DFT results

an adlayer of atomic C on Ru(10-11), 0.93 nm² cell by rev-vdW-DF2 -> work function (7.6 per nm²) 5.73 eV, mean Bader charge per adsorbate (7.6 per nm²) -0.64 e
α-aluminum oxide, Ge replacing Al, charge 0, spin 1/2, about C3 symmetry, nucleus: O with 3 Al at 1.84 to 1.96 Å and 1 Ge at 1.97 Å, 1.97 Å from the atom with the most spin, mean of 3 alike by DD-PBE0 on HSE06 geometries (remark: this charge is never the stable one) -> isotropic ¹⁷O hyperfine coupling a -141 MHz, axial ¹⁷O hyperfine coupling b (A∥ = a + 2b) -20.9 MHz, quadrupole coupling eQVzz/h of ¹⁷O 2.58 MHz, net spin on the atom (in its Voronoi cell) 0.123 electrons
amorphous phase of In-Ga-Zn-O with 4:2:3 cation stoichiometry, In atom (bonded to 5 O; 3.80 Å from the defect) at an O vacancy (charge +2; the missing O was bonded to 1 In, 1 Ga and 2 Zn; nearest metals Zn at 2.1 Å, In at 2.5 Å, Ga at 2.6 Å, Zn at 2.7 Å and Zn at 3.5 Å) by LAK on r2SCAN geometries (remark: such values missed their lab check, which had only other elements; a learned potential made the glass; includes a lasting rearrangement of the glass) -> quadrupole coupling C_Q of ¹¹⁵In -285 MHz
substitutional rhodium on an tungsten site in a-WN, mean of the per-site values by RPBE on r2SCAN geometries (remark: not checked against measurements; a learned potential made the glass; some hops end in hardly any well; sites were chosen for an easy hop of the host's atom) -> barrier to hop into a neighbouring W vacancy 0.80 eV
CF2 on bare TiO2 anatase (101), coverage 0.86 per nm², reacted: split into CF (on O and Ti) and F (on Ti), 1 C-F bond opened by rev-vdW-DF2//r2SCAN+rVV10 (remark: not checked against measurements; other products may be lower) -> reactive adsorption energy from the gas (negative if exothermic) -2.19 eV
tetragonal titanium trialuminide (I4/mmm, no. 139), Al monovacancy, TiAl3 prototype, Pearson symbol tI8 by r2SCAN + transition-state theory with r2SCAN vibrations (remark: this method missed its lab check on diffusion in compounds) -> log10 of the defect's own diffusion coefficient in cm²/s at 300 °C (in the basal plane) -10.0
Ga(C2H5)3···H pre-reaction complex for gas-phase abstraction leading to Ga(C2H4)(C2H5)2 + H2, multiplicity = 2 by r2SCAN-D4//ωB97X-D3(BJ) (remark: not checked against measurements) -> enthalpy at 298 K relative to the separated reactants -93.9 kJ/mol
a-Si3N4 slab terminated by NH2 (4.3 nm⁻²) and NH (4.3 nm⁻²), tetrakis(dimethylamido)hafnium adsorbed on a full inhibitor layer of HCOOH (bound by HCOOH + NH2* → CHO2* + NH3; 4.3 per nm²), surface cell area 1.16 nm² by transition-state theory on rev-vdW-DF2//r2SCAN+rVV10 (remark: not checked against measurements; one patch of a glass that a learned potential made; the slab has a lower form; with estimated vibrations) -> log10 of the rate constant of molecular desorption in s⁻¹ (150 °C) 11.6
amorphous InGaZnO4 of low density (4.75 g/cm³), Zn atom (bonded to 4 O; 3.47 Å from the defect) at interstitial H (charge -1; as H on metal; nearest metals Zn at 1.7 Å, In at 1.9 Å, In at 3.4 Å, Zn at 3.5 Å and Ga at 3.5 Å) by HSE06 on r2SCAN geometries (remark: such values missed their lab check; a learned potential made the glass; usually not the lowest form at this charge; includes a lasting rearrangement of the glass) -> quadrupole coupling C_Q of ⁶⁷Zn 18.7 MHz
cyclo-CH(O)CHCHCHCH_ads at the Rh(211) surface by optB88-vdW//rev-vdW-DF2 (remark: the same calculation in rev-vdW-DF2 missed its lab check) -> formation energy (against H2O(g), CH4(g) and H2(g)) 4.47 eV
InEt3 adsorbed on α-cristobalite SiO2(101) with 4.9 single silanols per nm², not dissociated, surface concentration 0.61E14 cm-2 by r2SCAN+rVV10 -> shortest bond from adsorbate In to surface O 2.40 Å, largest change in In-C bond length on adsorption 0.026 Å
V_O in a-In-Ga-Zn-O (In:Ga:Zn = 2:3:1), sample #2, 174 atoms by DD-PBE0 + transition-state theory with r2SCAN prefactors (remark: a learned potential made the glass; not checked against measurements; the highest saddle's energy is only estimated; corrected for the glass's own relaxation) -> log10 of the defect's diffusivity in cm²/s (charge +2, at 100 °C) -27.3, log10 of the defect's diffusivity in cm²/s (charge +2, at 200 °C) -21.9, log10 of the defect's diffusivity in cm²/s (charge +2, at 300 °C) -18.3, log10 of the defect's diffusivity in cm²/s (charge +2, at 400 °C) -15.9
bare TiN(100), MoCl5 adsorbed on a full inhibitor layer of thiophene (bound by thiophene → C4H3S* + ½ H2; 3.9 per nm²), less one molecule per cell,, 1.78 nm² cell, gas at 10 Pa by transition-state theory on r2SCAN+rVV10 (remark: not checked against measurements; its electronic state is in doubt; with estimated vibrations) -> log10 of the equilibrium fractional coverage by the intact molecule, ignoring reactions (400 °C) 0.0
gas-phase proton-transfer reaction NbCl5 + CH3OH → Nb(CH3O)Cl4 + HCl by PW6B95-D3(BJ)//ωB97X-D3(BJ) (remark: the same calculation in ωB97M-V missed its lab check on activation energies) -> activation enthalpy at 298 K (from separated reactants, singlet path) -1.5 kJ/mol
Si(CH3)(OC(CF3)(CHC(CF3)(O)))/Ir(111) by RPBE//rev-vdW-DF2 (remark: the same calculation in rev-vdW-DF2 missed its lab check) -> formation energy (against CH4(g), SiH4(g), H2O(g), HF(g) and H2(g)) 10.55 eV
rhombohedral LaAlO3 (R-3c), C migration by the interstitial mechanism, path: the lowest for long-range travel within one plane, charge +4 by r2SCAN (remark: rough, as the host's stress is far from linear; a rival form or path lies close; depends on the cell's size; not checked against measurements) -> migration barrier at a hydrostatic volume change of -1.5% 2.102 eV, migration barrier at a hydrostatic volume change of +1.5% 1.963 eV, migration barrier at +2% biaxial strain in the (001) plane 2.327 eV, migration barrier at -1% strain under uniaxial stress along [100] in the most favourable orientation 2.048 eV
gaseous TaI3, p = 10 Pa, p(N2) = 100 Pa by unimolecular rate theory on r2SCAN-D4//PBE0-D3(BJ) (remark: the same calculation in ωB97M-V missed its lab check on main-group rates; a ground state's spin is unsure) -> log10 of an upper bound on the total one-step unimolecular decomposition rate in s⁻¹ (100 °C) -30.4, log10 of an upper bound on the total one-step unimolecular decomposition rate in s⁻¹ (200 °C) -21.4, log10 of an upper bound on the total one-step unimolecular decomposition rate in s⁻¹ (300 °C) -15.6, log10 of an upper bound on the total one-step unimolecular decomposition rate in s⁻¹ (400 °C) -11.6
4H-SiC (P63mc), interstitial N, 4H polytype, charge -1 by r2SCAN (remark: such values missed their lab check) -> initial-state C 1s binding-energy shift from the perfect crystal (one atom 1.4 Å from the defect's centre) -0.39 eV, initial-state C 1s binding-energy shift from the perfect crystal (one atom 2.3 Å from the defect's centre) -1.11 eV, initial-state C 1s binding-energy shift from the perfect crystal (one atom 2.6 Å from the defect's centre) -0.71 eV, initial-state C 1s binding-energy shift from the perfect crystal (one atom 2.7 Å from the defect's centre) -0.61 eV, initial-state C 1s binding-energy shift from the perfect crystal (mean over 2 atoms 2.9 Å from the defect's centre) -0.42 eV, initial-state C 1s binding-energy shift from the perfect crystal (one atom 3.2 Å from the defect's centre) -0.24 eV
bare W(110) surface, surface W atom (bonded to 10 W, and to 2 C and Mo of the adsorbate; 0.1 Å above the adsorbate-free surface's top heavy atom) beside reacted Mo(CO)6 (split into C5MoO5 (on W) and CO (on W)), adsorbate coverage of 0.88 per nm² by r2SCAN+rVV10 (remark: other products may be lower) -> shortest bond length W-W 2.74 Å, longest bond length W-W 3.21 Å, bond length W-C (to the adsorbate) 2.22 Å, bond length W-Mo (to the adsorbate) 2.89 Å
an adlayer of NH2 on Al/Sc-terminated Al3Sc(111), 1.16 nm² cell by rev-vdW-DF2 (remark: not checked against measurements; the surface itself rearranges; at best metastable in rev-vdW-DF2) -> mean formation energy per adsorbate (13.8 per nm², against NH3(g) and H2(g)) -0.29 eV
aqueous-phase scission of the Si-C linkage by OH⁻ in the Si(OH)F2-CH3 cluster representing an organosilicate low-κ dielectric, 3 extra explicit H2O, [etchant] = 1 M, associative pathway by PBE0-D3(BJ)/SMD//B3LYP-D4 (remark: this method missed its lab check) -> Gibbs energy of the reactant complex relative to the separated reactants (25 °C) -21.0 kJ/mol, Gibbs energy of the first transition state relative to the separated reactants (Si-O forms and 2 H transfers, 25 °C) 39.2 kJ/mol, Gibbs energy of the intermediate relative to the separated reactants (adduct, 25 °C) -20.5 kJ/mol, Gibbs energy of the second transition state relative to the separated reactants (Si-C breaks and 2 H transfers, 25 °C) 122.1 kJ/mol, Gibbs energy of the product complex relative to the separated reactants (25 °C) -118.7 kJ/mol
a single Mo adatom on bare WC(0001), ending in W, unreacted with the surface by PBEsol (remark: the same calculation in r2SCAN+rVV10 missed its lab check) -> binding energy against the free atom (positive if bound) 5.61 eV
Zr-substituted perovskite SrTiO3 (1 Zr on Ti sites per 4 formula units), (001) epitaxial film at a biaxial misfit strain of 0%, P1 phase by r2SCAN+rVV10 (remark: not checked against measurements; for one orientation of the dopants) -> mean bond length of Sr 2.740 Å, shortest bond of Sr 2.548 Å, effective coordination number of Sr 10.6, largest displacement of Sr from its ideal site 0.13 Å, mean bond length of Zr 2.072 Å, shortest bond of Zr 2.056 Å
reactant complex of the gas-phase reaction Hf(N(CH3)2)3Cp + Si(OH)(NH2)3 → Hf(OSi(NH2)3)(N(CH3)2)3 + CpH, singlet; second reactant: a molecular model of a silanol on nitride; surface modeled: silicon nitride by ωB97X-D3(BJ) -> H-C distance (bond that the reaction forms) 3.03 Å, H-C Mayer bond order (bond that the reaction forms) 0.00
monoclinic HZO (Pc, no. 7), O monovacancy, polar orthorhombic phase, Hf and Zr in alternate (001) planes, charge -1, spin 1/2, on the O site with 2 Hf and 2 Zr at a mean 2.19 Å, about C1 symmetry, nucleus: Hf with 7 O at 2.04 to 2.23 Å, 3.93 Å from the atom with the most spin by DD-PBE0 on HSE06 geometries (remark: hardly checked against measurements for such a metal; the isotropic part lacks core polarization) -> isotropic ¹⁷⁷Hf hyperfine coupling a 7.76 MHz, axial ¹⁷⁷Hf hyperfine coupling b (A∥ = a + 2b) 0.37 MHz
gaseous trimethoxo(pentamethylcyclopentadienyl)titanium (Ti(C5Me5)(OMe)3), Ti atom (bonded to 3 O and 5 C), isolated molecule by r2SCAN on r2SCAN+rVV10 geometries -> Bader charge of Ti (ground state) 2.09 e, Bader charge of Ti (with the core hole, counting its charge) 1.82 e
IrFCl3⁻(g) → IrCl3⁻(g) + F(g) by ωB97M-V//ωB97X-D3(BJ) (remark: not checked against measurements; a ground state's spin is unsure) -> dissociation energy at 0 K 4.19 eV
NbSi2 (P6222), randomly placed Nb atoms on Si sites, 5.8 per 100 lattice sites, or 9% of the Si sites by PBEsol -> typical distance from Nb to the nearest Nb 2.78 Å, typical distance from Nb to the nearest Si 2.61 Å, typical distance from Si to the nearest Si 2.58 Å
CuAu-type InGaAs2, As monovacancy neighboring a Ga monovacancy, In and Ga in alternate (001) planes (the real alloy is mostly random), charge -2, atom: As with 1 Ga at 2.42 Å and 2 In at 2.59 Å, 2.3 Å from the defect by PBEsol ΔSCF on r2SCAN geometries (remark: such values missed their lab check; one k-point can split like atoms by about 0.3 eV) -> core-level As 3d binding-energy shift (relative to the perfect crystal) -0.99 eV
O–Sr pair (neutral atoms, isolated), lowest electronic state found, unrestricted calculation by scalar-relativistic CCSD(T) (remark: unlike r2SCAN's) -> net number of unpaired spins (0.35 Å apart) 0.00, net number of unpaired spins (0.5 Å apart) 0.00
cubic NiP2 (Pa-3), r2SCAN structure by r2SCAN + Boltzmann transport with a constant mean free path (remark: not checked against measurements; its Fermi surface is small, so slight doping could change this greatly; it has a gap, or nearly one, in some functional, so may be no metal) -> transverse orbital magnetoresistance Δρ/ρ (averaged over three axes, with field times mean free path at 100 T nm) 4.5 %, transverse orbital magnetoresistance Δρ/ρ (averaged over three axes, with field times mean free path at 1000 T nm) 280 %, longitudinal orbital magnetoresistance Δρ/ρ (averaged over three axes, with field times mean free path at 100 T nm) 0.17 %, longitudinal orbital magnetoresistance Δρ/ρ (averaged over three axes, with field times mean free path at 1000 T nm) 1.1 %
V_O in a-In-Ga-Zn-O (In:Ga:Zn = 1:1:2), 4 sites averaged, 2 In and 2 Zn around the O site by HSE06 (remark: a learned potential made the glass; not checked against measurements) -> lowest single-hop barrier (charge +2, the vacancy moves) 0.86 eV